Q: What does harmonic transition-state theory on rev-vdW-DF2 give for the reaction H2O* → OH* + H* on Mo(110) precovered with 6.2 Br per nm² (1.12 nm² cell) (remark: this method missed its lab check on clean surfaces' barriers)?
A: The log10 of the forward rate constant in s⁻¹ at 200 °C is 8.1, the log10 of the forward rate constant in s⁻¹ at 300 °C is 8.9, the log10 of the forward rate constant in s⁻¹ at 400 °C is 9.5 and the lg(k_rev/s⁻¹) at 300 °C, site-normalised, unit coverages is -1.0.

Q: What does harmonic transition-state theory on r2SCAN+rVV10//rev-vdW-DF2 give for the reaction dmbd* + O* → CH3C(CH)C(CH2)CH3* + OH* on Ru(10-15) (dmbd: 2,3-dimethylbutadiene) (remark: the same calculation in rev-vdW-DF2 missed its lab check on barriers)?
A: The log10 of the forward rate constant in site⁻¹ s⁻¹ at 200 °C and unit coverages is -5.2, the log10 of the forward rate constant in site⁻¹ s⁻¹ at 300 °C and unit coverages is -2.1, the log10 of the forward rate constant in site⁻¹ s⁻¹ at 400 °C and unit coverages is 0.1 and the lg(k_rev/s⁻¹) at 300 °C, site-normalised, unit coverages is 1.3.